{"compound": "Mo2O2(PO4)(P2O7)", "space_group": "P-1, #2", "method": "r2SCAN+U", "magnetic moment per atom [μB per atom]": 0.06}
{"compound": "NaMgPuCl6", "space_group": "P-31c, #163", "method": "r2SCAN+rVV10", "magnetic moment per atom [μB per atom]": 0.56}
{"compound": "NbMn12", "space_group": "I-4m2", "method": "r2SCAN meta-GGA", "magnetic moment per atom [μB per atom]": 0.00}
{"compound": "RbUSeS", "space_group": "R3m", "method": "r2SCAN+rVV10", "magnetic moment per atom [μB per atom]": 0.75}